Sm3AlC (space group Pm-3m, cubic), Sn replacing Al, sublattice concentration 1/8
functional: HISS
density of states within about 0.4 eV of the Fermi energy: 0.299 states/eV per atom
electron spin polarization in an energy window around EF: 0.76 %
total spin magnetic moment of the cell: 122 μ_B
maximum local spin moment: 4.989 μ_B

MgSeO4 (space group I-4, tetragonal)
functional: HSE
electron band mass: 0.63 m_0

W6PtNi (space group P4/mmm, tetragonal), Mn replacing Ni, sublattice concentration 1/4
functional: r²SCAN
unit cell dimension a: 3.954 angstrom
lattice parameter c: 7.775 angstrom
⟨d⟩ from the doped site to its 12 NNs: 2.783 angstrom
change in average atomic volume: 0.732 %

In4Ga3PAs6 (space group P1, triclinic)
functional: mTASK
calculated largest energy gap near the Fermi level: 0.969 eV
calculated electronic gap between occupied and empty levels: 0.969 eV

Sr2YRh4Sb3 (space group P-4m2, tetragonal), neutral Sr self-interstitial, supercell of 30 atoms
functional: HSE
remark: doubtful: the average over energy may be far from the value at the Fermi level itself, and can even change the other way
density of states within about 0.4 eV of the Fermi energy: 0.417 states/eV per atom

NpAu2Si2 (space group I4/mmm), neutral Au-on-Si antisite, 25-atom cell
functional: HSE
density of states within about 0.4 eV of the Fermi energy: 0.313 states/eV per atom
electron spin polarization in an energy window around EF: 23.66 %
total spin magnetic moment of the cell: 20.19 μ_B
maximum local spin moment: 3.785 μ_B

Y2Ni4Ga3Si (space group P-4m2), neutral Ga-on-Ni antisite (site 1 of 3), 30-atom cell
functional: HSE
density of states within about 0.4 eV of the Fermi energy: 0.417 states/eV per atom

BaZnAl3, (100) film, thickness ≈ 13 Å, Cd substituted for the outermost Zn
functional: GGA-PBEsol
mean nearest-neighbor separation: 2.814 angstrom
thickness d from the bottommost to the topmost atom: 11.59 angstrom
distance from a substituted site to the nearest host atom in the film: 2.693 angstrom

Ni4Au3 (space group I4/mmm, tetragonal)
functional: vdW-DF2
magnetization M: 0.27 Bohr magnetons per atom

ScNi4Au (space group F-43m)
functional: HSE
cell volume per atom: 12.9 Å3/atom

CoO(10-10) surface (space group P63mc, hexagonal), 7.0 Å thick film
functional: r²SCAN
remark: not the ground state
work function: 5.79 eV
experiment: CoO (Fm-3m): work function = 4.6 eV (photoemission spectroscopy)

ScTeI (space group P3m1, trigonal), sheet, 1L
functional: LDA
calculated lowest direct band-gap energy E_dir: 1.728 eV

In6AsSb5 (space group P4mm), Pb substituting for In (next to 2 In and 8 Sb), 1 in 12
functional: r2SCAN+rVV10
energy of substitution: 0.08 eV

Ag3TaSSe3 (space group R3m, rhombohedral)
functional: HSE
remark: doubtful: it includes the strain energy of another functional's geometry
E_f: -0.57 eV/atom

GaS2 (space group P-1), Si substituting for Ga, 1 in 12
functional: HSE06+D3(BJ)
calculated largest energy gap near the Fermi level: 1.727 eV
calculated electronic gap between occupied and empty levels: 0.000 eV

SrPd4In6 (space group I-42m, tetragonal)
functional: r²SCAN
cell volume per atom: 22.5 Å3/atom

Hf4RhCu (space group P4/mmm, tetragonal)
functional: GGA-PBEsol
elastic stiffness coefficient c33: 191.9 GPa
elastic stiffness coefficient c44: 77.47 GPa
Poisson's ratio (Voigt–Reuss–Hill average): 0.312
polycrystalline longitudinal elastic wave velocity vl: 4.109 km/s
shear sound speed (polycrystalline): 2.150 km/s
Debye characteristic temperature from elastic data: 272.1 K

NaLi3H4Se4 (space group P2, monoclinic)
functional: B3PW91
calculated band gap: 4.19 eV

Zr6N (space group C2/m, monoclinic)
functional: r²SCAN
density of states within about 0.4 eV of the Fermi energy: 0.817 states/eV per atom

wurtzite-stannite Cu2HgSiS4, Sn replacing Hg, sublattice concentration 1/4
functional: HSE
energy of substitution: 0.33 eV

ThOI2 (space group R3m, rhombohedral), sheet, 1L
functional: LDA
conduction band minimum below the vacuum level: 4.47 eV

spinel ZnGa2O4, Se replacing Ga, sublattice concentration 1/8
functional: GAM
remark: doubtful: it includes the strain energy of another functional's geometry
energy of substitution: 6.00 eV

MgTi5Ni6 (space group C2/m, monoclinic), neutral Ti vacancy (site 2 of 3), 24 atoms per supercell, pure elements as reference
functional: GGA-PBEsol
formation energy E_f: 1.98 eV

ScHf2NiCu2Al3(010) surface (space group Amm2, orthorhombic), 16.7 Å thick film
functional: r2SCAN+rVV10
calculated band gap: 0.00 eV